Calculated properties

Experiment gives unstrained SnS2 (P-3m1) a refractive index of 2.16 (at 589 nm, least principal value). With DD-r²SCANH, we obtain for 4H-tin disulfide (space group P6₃mc, no. 186) (+1% uniaxial strain along [11-20]) an onset of strong absorption (10 per μm) of 3.437 eV, a reflectance at 589 nm of 21.04 %, a refractive index at 589 nm of 2.695, an extinction coefficient at 589 nm of 0.000, a refractive index at 193 nm of 3.246 and an extinction coefficient at 193 nm of 1.673.